crystal & symmetry & case & expt. & method & remark & result \\
\hline
VOTe & Cmmm & - & - & PET-OMat-S (machine-learned potential) & - & Voigt–Reuss–Hill shear modulus 40.86 GPa; isotropic Young's modulus in the Voigt–Reuss–Hill (VRH) scheme 106.6 GPa \\
BaSrRu2O6 & Amm2 & +1.5% uniaxial strain along [100] & - & PBE & - & electronic density of states near the Fermi level (within about 0.2 eV) 0.643 states/eV per atom; spin polarization near the Fermi level -6.57 %; largest atomic spin magnetic moment 0.190 μB; E_strained − E_unstrained 2.277 meV atom⁻¹; axial stress under uniaxial loading (tensile positive) 3.598 GPa \\
ordered W0.5Mo0.5S2 & - & two-dimensional crystal, +2.25% biaxial strain in its plane & - & PBEsol & without LO-TO splitting & maximum zone-center phonon frequency (no LO-TO splitting) 449 cm-1 \\
GdGa3O6 & R3 & - & - & r2SCAN & - & largest atomic spin magnetic moment 6.831 μB \\
B2 NiAl & Pm-3m & +1.6% biaxial strain in the (110) plane, other dimensions held & - & PBE & - & electronic density of states near the Fermi level (within about 0.2 eV) 0.428 states/eV per atom; average Fermi velocity 7.188 10⁵ m/s; E_strained − E_unstrained 6.989 meV atom⁻¹; mean in-plane stress σ_∥ (positive = tensile) 5.515 GPa \\
h-MgO & - & at 8 GPa & - & PBEsol & - & lowest Γ-point phonon frequency excluding acoustic modes (imaginary reported as negative) 294.9 cm-1 \\
MoRu2Ir2Al4 & P3m1 & -1.5% uniaxial strain along [0001] & - & r2SCAN & - & electronic density of states near the Fermi level (within about 0.2 eV) 0.731 states/eV per atom \\
PdIr3SiGe3 & Pm & on the lattice of PdNi3SiGe3 & - & PBEsol & - & theoretical bandgap 0.00 eV \\
ordered MoS1.5Te0.25Se0.25 & - & two-dimensional crystal, +3% biaxial strain in its plane & - & HSE06 & - & theoretical bandgap 1.60 eV \\
L21 Ni2MnGa & - & - & - & PBEsol & - & volume 11.7 Å³ per atom \\
Fe2Pd3Ag3 & P4mm & - & - & EAM (force field) & without LO-TO splitting & maximum zone-center phonon frequency (no LO-TO splitting) 216 cm-1 \\
Au & - & - & bulk modulus = 180 GPa (fcc) & LDA & - & compression modulus 198 GPa \\
YSc3Ga3N7 & R3m & on the lattice of YSc3In3N7 & - & PBEsol & - & nearest-neighbor distance averaged over all atoms 2.279 Å; mean bond length between the Ga site and its 6 nearest neighbours 2.266 Å \\
rutile IrO2 & - & - & - & PBEsol & - & C33 667.1 GPa; C44 112.2 GPa \\
ordered Hg0.2Zn0.8S0.6Se0.4 & Cm & - & - & PBEsol & - & volume 21.6 Å³ per atom \\
ordered MoS1.5Se0.5 & - & two-dimensional crystal & - & r2SCAN & - & nearest-neighbor distance averaged over all atoms 2.423 Å; out-of-plane distance between the outermost atoms 3.468 Å; a-axis length 3.217 Å; b-axis lattice constant 11.13 Å; mean bond length between the Mo site and its 6 nearest neighbours 2.438 Å \\